DFT results

We ran r2SCAN meta-GGA on the magnesium zinc nitride Mg2ZnN2 (space group I4/mmm) and found that its formation energy is -0.6 eV/atom. When a random solid solution of Rh1.5Ni0.5Si (space group Pnma) is calculated with r2SCAN meta-GGA, the formation energy is -0.7 eV/atom.